Calculated properties

Calculations on a neutral Ba vacancy (site 1 of 2) in Ba3CaSe4 (P4/mmm) (32-atom cell, from the pure elements) with r2SCAN meta-GGA yield a formation enthalpy of 7.24 eV.
Calculations on Fe6Pt2PdNi (P4mm) with DFT (PBEsol) yield a C$_{13}$ of 171.3 GPa, a C$_{33}$ of 273.6 GPa, a C$_{44}$ of 111.6 GPa, a largest on-site spin moment of 2.908 Bohr magnetons and a VRH Poisson's ratio of 0.315.